{"formula": "Hf-N scission by HF2⁻ at an oxidized Hf nitride surface (aqueous, cluster model HfF3-NH2)", "case": "microsolvated by 3 extra waters, 1 mol/L etchant, metal binds the entering ligand first", "xc": "ωB97M-V/C-PCM//B3LYP-D4", "remark": "this method missed its lab check; includes the metal's uptake of water; the metal may hold too few waters", "ΔGPC relative to isolated reactants (T = 25 °C) [kJ/mol]": -269.9}
{"formula": "amorphous GaZnO_x (Ga/Zn = 1/2)", "case": "Zn atom (bonded to 4 O; 3.92 Å from the defect) at an O vacancy (charge +2; the missing O was bonded to 1 Ga and 3 Zn; nearest metals Zn at 2.1 Å, Zn at 2.3 Å, Zn at 2.5 Å, Ga at 3.1 Å and Zn at 3.3 Å)", "xc": "LAK on r2SCAN geometries", "remark": "such values missed their lab check; a learned potential made the glass; includes a lasting rearrangement of the glass; the sign means little, as η is near 1", "⁶⁷Zn quadrupole coupling C_Q (eQV_zz/h) [MHz]": -34.8}
{"formula": "MgO", "case": "substitutional C impurity at the O site, total magnetic moment 0 μB for q = +4 and 1 μB for q = +3", "xc": "DD-r2SCAN", "remark": "it has rearranged away from the named sites; one charge is never the lowest (negative U); an unsure charge correction; such values missed their lab check", "vertical emission energy for radiative electron capture at charge state +4 [eV]": 2.44, "Franck-Condon photoionization energy for electron release from charge +3 [eV]": 7.85, "photon energy of vertical emission on hole capture at charge +3, if radiative [eV]": 0.77, "vertical optical transition energy for hole ionization at q = +4 [eV]": 6.18}
{"formula": "the reaction chd* → cyclo[CH2CHCHCHCHCH]* + H* on Rh(111) precovered with 6.0 Cl per nm²", "case": "1.01 nm² cell, chd: 1,3-cyclohexadiene", "xc": "rev-vdW-DF2", "remark": "the layer rearranges into a higher form than its reference, and a lower one may exist", "length of the breaking C-H bond in the transition state [Å]": 1.45, "absolute value of the transition-state imaginary frequency, frozen slab [cm^-1]": 425, "net atomic Bader charges summed over the adsorbate in the transition state [e]": 0.07, "E_ZPE(TS) − E_ZPE(IS) [eV]": -0.15}
{"formula": "In-site vacancy near the interface of Al2O3 atop In-terminated InP(001)", "case": "distance into InP from interface 1 of 1.2 Å, interface 1 being the upper (001) face of InP with cation termination, against Al2O3, neighbours 2 O + 2 P", "xc": "r2SCAN meta-GGA", "remark": "one site in one model; a metastable level in HSE06; the defect moves or rebonds away from this site; the same calculation in HSE06 missed its lab check", "trap energy ET − EV for the 0/-1 transition, with respect to the InP valence band [eV]": 0.70}
{"formula": "4H-SiC", "case": "substitutional vanadium impurity at the Si site paired with a substitutional Ga impurity at the Si site, 4H polytype, charge -1, spin 1/2, on the hexagonal site of Si and the quasi-cubic site of Si, about Cs symmetry, nucleus: C with 3 Si at 1.86 to 1.88 Å and 1 V at 1.98 Å, 1.98 Å from the atom with the most spin", "xc": "PBEsol on HSE06 geometries", "isotropic HFCC for ¹³C [MHz]": -14.6, "b(¹³C) (where A∥ = a + 2b) [MHz]": -1.01, "Voronoi spin population of the atom [electrons]": 0.003}
{"formula": "clean β-Ga2O3(010) surface", "case": "surface Ga atom (bonded to 3 O, and to Zn of the adsorbate; 0.1 Å below the adsorbate-free surface's top heavy atom) beside reacted ZnEt2 (split into C2H5Zn (on Ga and O) and C2H5 (on Ga)), at a coverage of 0.73/nm²", "xc": "HSE06 ΔSCF on r2SCAN+rVV10 geometries", "remark": "its lab check passed, but had no case like this; the surface is metastable, as it has a lower form; its calibration, in a metal, may not carry over; other products may be lower", "BE(Ga 2p3/2) relative to E_vac of the surface prior to adsorption (single-line experimental calibration) [eV]": 1123.37}
{"formula": "(10-10) surface of LaCl3", "case": "ligand transfer Cl* + HI → I* + HCl, which hands I to a top La atom (originally bonded to 8 Cl), in-plane supercell area: 1.96 nm2", "xc": "rev-vdW-DF2//r2SCAN+rVV10", "remark": "not checked against measurements", "energy of adsorption before the reaction step (negative if bound) [eV]": -0.40, "ΔE_rxn (separated reactants → separated products) [eV]": 0.18, "reaction energy from the separated reactants to the adsorbed products, before desorption [eV]": -0.13, "desorption energy of the volatile product [eV]": 0.31, "energy change of reaction at infinite separation of reactants and products, using the lowest-energy form of the surface found [eV]": -0.02}
{"formula": "GaAs", "case": "substitutional Be impurity at the Ga site paired with an As-on-Ga antisite defect, ground-state structure at each charge state q", "xc": "HSE06 hybrid DFT", "lowest diagonal component of the elastic dipole tensor in its principal axes, for charge state -1 and a Fermi level at the valence band edge (positive if it swells the crystal) [eV]": -2.5, "P2 (principal elastic dipole components ordered P1 ≤ P2 ≤ P3, positive = expansive), q = -1, EF = E_VBM [eV]": -2.0, "maximum eigenvalue of the elastic dipole tensor Pij for q = -1 and EF = E_VBM (positive = expansive) [eV]": 0.6}
{"formula": "wurtzite-type ZnO with sodium substituted on 8.33% and scandium on 8.33% of the cation sites", "case": "zero pressure, one Zn40Na4Sc4O48 SQS", "xc": "HSE06 hybrid DFT", "remark": "not checked against measurements", "k_t² [%]": 9.7}
{"formula": "α-cristobalite SiO2(101) surface with a single-silanol density of 4.9 nm⁻²", "case": "reaction O-Ti(C5H5)(NMe2)2* + O3 → O-Ti(NMe2)2(C5H5O3)* (oxidant's insertion; following O-H* + TiCp(NMe2)3 → O-Ti(C5H5)(NMe2)2* + HNMe2; the grafted Ti is bonded to one O of the surface), 1.63 nm² simulation cell", "xc": "r2SCAN+rVV10", "remark": "not checked against measurements", "reaction energy ΔE, separated reactants → product [eV]": -1.01, "reaction energy for the lowest-energy site found, from separated reactants to product [eV]": -1.11}
{"formula": "monoclinic ZrO2", "sg": "P21/c", "case": "H in an interstitial position paired with a substitutional Y impurity at the Zr site, charge 0, atom: O with 1 H at 0.98 Å, 2 Zr at 2.17 to 2.27 Å, 1 Y at 2.27 Å and 1 O at 2.58 Å, 1.0 Å from the defect", "xc": "r2SCAN meta-GGA", "net Bader charge on O in the ground state [e]": -1.38, "change in O Bader charge relative to the perfect crystal [e]": -0.08}
{"formula": "amorphous Si3N4 substrate covered with NH2 at 4.3 per nm² and NH at 4.3 per nm²", "case": "etch step (*N)2(*NH)Si(NH2) + HCl(g) → (*N)2(*NH)SiCl + NH3(g) (HCl replacing NH2), at the Si atom initially coordinated to four N atoms at 1.71, 1.71, 1.81 and 1.85 Å, breaking the 1.71 Å bond, 1.16 nm² supercell", "xc": "r2SCAN+rVV10", "remark": "not checked against measurements; a proton is already shared or passed in the adsorbed state; one patch of a glass that a learned potential made; one site of one small amorphous model; the surface is metastable, as it has a lower form", "energy change on adsorption of the intact reactant (negative if bound) [eV]": -1.19}
{"formula": "gas-phase formation of In(SiCl3)F2 and HF from InF3 and SiHCl3 by silylation", "xc": "ωB97X-D3(BJ)", "length of the newly formed In–Si bond in the first product [Å]": 2.51, "MBO of the newly formed In–Si bond in product 1": 0.89, "net atomic charge of In in the first product by Hirshfeld partitioning [e]": 0.68, "distance between the newly bonded H and F atoms in the second product [Å]": 0.93, "Mayer bond order between the newly bonded H and F atoms in the second product": 0.97}
{"formula": "a-InGaZnO (In:Ga:Zn = 1:3:6)", "case": "In atom (bonded to 6 O at 2.05 to 2.60 Å), melt-quench model no. 5, without defects", "xc": "r2SCAN meta-GGA", "remark": "such values missed their lab check, which had only other elements; a learned potential made the glass", "C_Q(¹¹⁵In) [MHz]": -333, "ηQ": 0.27}
{"formula": "TiZrPb2O6", "sg": "R3m", "case": "substitutional Fe impurity at the Zr site", "xc": "r2SCAN meta-GGA", "Bader charge of the Fe atom in charge state +1 [e]": 1.94, "Bader charge of the Fe atom in charge state -1 [e]": 1.81, "Bader charge of the Fe atom in charge state -2 [e]": 1.48}